Simulation summary

Task: estimate the r²SCAN molecular dynamics result for the recoil ejection of Zn from the surface of initially bare wurtzite ZnO(10-10), then modified (O replaced by 2 F: 0.7 per nm²) (kick along the outward normal to the Zn atom, which has 2 Zn-O and 2 Zn-F bonds to the surface and lies 1.36 Å below the highest atom, 1.34 nm² cell at 0 K, one trajectory after a recoil of 9.324 eV, the departing fragment being the kicked atoms with any ligands that hung on them, less any that have broken away).
Answer: force pulling the departing fragment back (at 117.8 fs) 1.74 eV/Å and force pulling the departing fragment back (at 144.04 fs) 1.87 eV/Å